First-principles data

Formula, Theory, Remark, Activation energy relative to the separately adsorbed reactants [eV]
the reaction AlH(CH3)2Cl* + Rh(PF3)2* → Al(CH3)2Cl* + RhH(PF3)2* on Al/Rh-terminated RhAl(110), RPBE//rev-vdW-DF2, "a bond is so stretched that an adsorbate may be little more than its pieces; the barrier may be far too high, as the path may not begin at the reactant's lowest pose; only an estimate, as no saddle converged", 1.80